Computed values

Crystal, Case, Method, Remark, Arrhenius activation energy of molecular desorption (250 °C) [eV], Log10 of the rate constant of molecular desorption in s⁻¹ (150 °C), Log10 of the rate constant of molecular desorption in s⁻¹ (250 °C), Log10 of the rate constant of molecular desorption in s⁻¹ (350 °C)
amorphous SiO2 with 4.1 OH/nm², "RuO4 adsorbed on a full inhibitor layer of trimethoxy(phenyl)silane (bound by SiPh(OMe)3 + H* → SiC8H11O2* + CH4O; 2.1 per nm²), A = 1.45 nm² per cell", transition-state theory on HSE06-D3(BJ)//r²SCAN+rVV10, not checked against measurements; one patch of a glass that a learned potential made; the slab has a lower form; with estimated vibrations, 0.44, 10.2, 11.2, 11.9